crystal, space group, experimental value, functional, remark, result
R-3 ZnTiO3(0001) on R-3m Bi2Te3(0001), -, -, r2SCAN+rVV10 with HSE06 band edges, -, ΔEv (ZnTiO₃ relative to Bi₂Te₃) -1.40 eV; ΔEc (ZnTiO₃ relative to Bi₂Te₃) 3.10 eV
rock-salt BaO, Fm-3m, band gap 4.2 eV (single crystal), DFT-r2SCAN, -, computed Eg 2.38 eV
Fm-3m Au(111) on Pnnm NiSb2(010), -, -, r2SCAN+rVV10, -, work of separation 1.60 J/m^2; minimum interfacial distance 2.65 Å; contact potential difference 0.516 eV
Bi/ZnS(001) interface, -, "Bi on ZnS: Schottky barrier for electrons 1.14 eV (300 K, n-type, highest reported value)", r2SCAN with HSE06 band edges, this method failed a lab check: a barrier's change between two contacts on one III–V crystal; this method failed a lab check: a barrier's change between two nitrides or other such compounds on Si or Ge, n-type Schottky barrier height 1.62 eV; p-type Schottky barrier height 1.73 eV